First-principles data

When CuGa3P2Se2 in P-4m2, tetragonal is calculated with AMSET without the carriers' screening of phonons (r2SCAN's bands fitted to HSE06's, with spin-orbit coupling), the μ_n at 600 K from AMSET is 301 cm²/(V s), the AMSET-calculated power factor (PF) at 600 K, maximised over electron concentration is 20.7 μW/(cm K²), the Seebeck coefficient calculated with AMSET at 600 K and an electron concentration of 10¹⁹ cm⁻³ is -243 μV K⁻¹, the maximum n-type thermoelectric figure of merit at 600 K for an assumed κ_L is 0.74, the AMSET-calculated n-type mobility at 600 K along the axis with the second-highest mobility is 320 cm²/(V s) and the polar optical phonon scattering rate of electrons in the pure crystal at 600 K is 27.6 per ps.